Within PBE, tetragonal WGe2 (space group I4/mmm, #139) is found to have a density of states within about 0.4 eV of the Fermi level of 0.262 states/eV per atom. cubic PdSe2 was studied in r2SCAN, where its density of states within about 0.4 eV of the Fermi level equals 0.557 states/eV per atom. An oxygen atom occupying a nitrogen lattice site (site 1 of 3) in triclinic Zr3CN2 (space group P-1, #2) (site fraction 1/8) was studied in LDA, where its density of states within about 0.4 eV of the Fermi level equals 0.287 states/eV per atom. Within PBEsol, Ga2NAs (space group Pmc21) is found to have a density of states within about 0.4 eV of the Fermi level of 0.062 states/eV per atom.